PBE gives the point defect Vac_Se^{0} in a sheet of TaSe2 (36-atom cell, Se-rich growth conditions) (remark: doubtful) a formation energy of 1.5 eV.
PBEsol+D3(BJ) gives the point defect Vac_Ga^{0} in hexagonal InGaSSe (space group No. 187) (32-atom supercell, referenced to the pure elements) (remark: doubtful: it includes the strain energy of another functional's geometry) a formation energy of 3.1 eV.